Computed values

Within DFT-r2SCAN, Zr4Fe5Al in P4/mmm is found to have a Drude plasma frequency of 2.89 eV, an RMS Fermi velocity of 3.84 ×10⁵ m/s, a ρ0 × λ of 24.5 ×10⁻¹⁶ Ω m², a plasma frequency along the direction where it is lowest of 1.50 eV, a maximum Drude plasma frequency of 3.38 eV and a product of resistivity and electron mean free path along the most favourable axis of 18.3 ×10⁻¹⁶ Ω m².
tetragonal La2Ni3CuSn4 in P-4m2 was studied in DFT-r2SCAN, where its Drude plasma frequency equals 4.52 eV, its RMS Fermi velocity equals 5.80 ×10⁵ m/s, its ρ0 × λ equals 14.3 ×10⁻¹⁶ Ω m², its plasma frequency along the direction where it is lowest equals 4.00 eV, its maximum Drude plasma frequency equals 4.77 eV and its product of resistivity and electron mean free path along the most favourable axis equals 12.7 ×10⁻¹⁶ Ω m².
triclinic Cu2Mn(PO4)2 in P1 was studied in r2SCAN+U, where its Cu 3d electron count per atom (filled states) equals 9.2, its band center ε_3d − E_VBM of occupied Cu states equals -4.15 eV, its Mn 3d electron count per atom (filled states) equals 5.1, its band center ε_3d − E_VBM of occupied Mn states equals -2.18 eV, its P 3p electron count per atom (filled states) equals 1.0 and its band center ε_3p − E_VBM of occupied P states equals -6.32 eV.
Cs2Cu2CrTe4 in C2/m was studied in r2SCAN+rVV10, where its NN Cu–Te separation equals 2.60 Å, its NN Cr–Te separation equals 2.78 Å and its NN Cs–Te separation equals 3.73 Å.